compound	functional	remark	surface reaction energy ΔE, each adsorbate in its own cell [eV]
SiBr* + H* → HBr* + Si* on Mo(110)	RPBE//rev-vdW-DF2	not checked against measurements	1.82